Simulation summary

Sr3Ga2N4 in Pnna / r2SCAN / density: 5.24 g/cm³ / energy above competing phases: -9 meV/atom / cohesive energy: 4.15 eV/atom [expt.: density 5.204 g/cm³ (orthorhombic, X-ray density)]
ThSiO4 in P21/c / r2SCAN / bulk modulus: 164 GPa
Ba$_2$HfO$_4$ in I4/mmm / r2SCAN0 / static dielectric constant: 25.9
Cu$_3$Ga$_3$SiSe$_8$ in P$\bar{4}$ / r2SCAN / formation energy: -0.56 eV per atom
La3Co4Si4 in I-43m / r2SCAN / formation energy: -0.60 eV per atom
LaPtBr in P$\bar{3}$m1 / HSE06, with r2SCAN's spin-orbit correction / computed band gap in the photodiode: 1.48 eV
TaVC in P3m1 / r2SCAN+rVV10 / net magnetic moment: 0.00 μB per atom
LaPd$_5$ in P6/mmm / PBEsol / formation energy: -0.55 eV per atom
PrPdSn in P$\bar{6}$2m / anisotropic Eliashberg theory in r2SCAN / superconducting temperature by anisotropic Eliashberg theory in r2SCAN: 0.0 K
dibarium nitride in R$\bar{3}$m / rev-vdW-DF2 / formation energy: -0.57 eV per atom
EuRu$_2$CP in Cmcm / r2SCAN / shear modulus: 81 GPa / Young's modulus: 210 GPa
LaHI$_2$ in P6$_3$/mmc / HSE06+D3 / net magnetic moment: 0.00 μB per atom
YPb$_2$ in Cmcm / r2SCAN / density: 9.76 g/cm³ / energy above competing phases: -11 meV/atom / cohesive energy: 3.76 eV/atom / states at Fermi level: 0.45 per eV per atom
Zr$_2$SnN in P6$_3$/mmc / r2SCAN / shear modulus: 78 GPa / Young's modulus: 199 GPa
BaCaMgP$_2$ in P3m1 / HSE06 / computed least direct gap: 2.31 eV / computed band gap with spin-orbit coupling: 2.09 eV / density: 3.13 g/cm³ / energy above competing phases: 58 meV/atom
Sr$_{14}$Sn$_3$As$_{12}$ in R3 / r2SCAN / shear modulus: 25 GPa / Young's modulus: 62 GPa
Mn$_2$FeAl$_3$ in C2/m / r2SCAN / formation energy: -0.29 eV per atom
Na$_2$GeP$_2$ in Ibam / Boltzmann equation in r2SCAN+rVV10 / mean width of the phonons, as a share of their frequency, at 300 K by the Boltzmann equation in r2SCAN: 9.10 %
LiGeSbTe$_3$ in P3m1 / DD-r2SCANH with spin-orbit coupling / computed band gap: 0.66 eV
InGaS$_3$ in P6$_1$ / r2SCAN+rVV10 / density-of-states mass of the electrons: 0.26 mₑ / density-of-states mass of the holes: 7.05 mₑ / electrons' least distance to the next band, among the states near their edge: 0.32 eV / electron mass in the lightest direction: 0.25 mₑ / electron mass in the heaviest direction: 0.27 mₑ / distance from the electrons' edge to the other spin's: 0.00 eV
BiRhS in P213 / r2SCAN / electronic permittivity by r2SCAN: 24.58
lautite (CuAsS) / r2SCAN+rVV10 / spin polarisation of the current, negative for the minority spin: 0.00 % / root-mean-square Fermi velocity: 2.24 10⁵ m/s / lowest plasma frequency of any direction: 0.20 eV / resistivity times mean free path, along the best axis: 595.2 10⁻¹⁶ Ω m² / plasma frequency along a: 0.20 eV / plasma frequency along b: 0.47 eV
Sc$_2$SnC MAX phase / r2SCAN, at 300 K with vibrations / volume at 300 K with vibrations by r2SCAN: 18.45 Å³ per atom
palladium selenate in C2/c / the Bethe-Salpeter equation (on r2SCAN's bands, from G0W0's gap) / computed photon energy of the first bright exciton (counted from G0W0's gap): 3.15 eV
Sb$_2$AsTe (11$\bar{2}$6) surface in R$\bar{3}$m / r2SCAN+rVV10 / work function: 4.43 eV
Mg2C in Fm-3m / r2SCAN / electronic permittivity by r2SCAN: 7.74
WRh6Sn in P4/mmm / the bands' velocities (r2SCAN, with PBEsol's spin-orbit correction) / plasma energy in r2SCAN, with any correction for spin-orbit coupling: 4.30 eV
Mg$_2$Si$_5$N$_8$ in Cc / r2SCAN, from the elastic constants / longitudinal sound speed of a polycrystal: 10.29 km/s / shear sound speed of a polycrystal: 6.14 km/s / Debye temperature from the elastic constants: 903 K
AgGaGeS4 in I-4 / HSE06 / computed band gap: 3.07 eV [expt.: AgGaGeS4 (Fdd2): band gap 2.83 eV]
U2OsC2 in I4/mmm / r2SCAN / bulk modulus: 191 GPa
Rb2Sb4S7 in P-1 / r2SCAN with independent particles and HSE06's gap / spread of the onset of absorption between polarisations: 0.11 eV / electronic permittivity by independent particles: 6.72 / limiting solar efficiency of a film 500 nm thick: 7.5 % / absorption coefficient at 589 nm: 0.00 per μm
Ba$_2$PdSn$_6$ in Amm2, spin-orbit: if heavy / the Boltzmann equation for a metal (r2SCAN, scaled by Ziman's formula, with PBEsol's spin-orbit correction) / phonon-limited resistivity at 77 K by Ziman's formula in r2SCAN, with any correction for spin-orbit coupling: 15.67 μΩ cm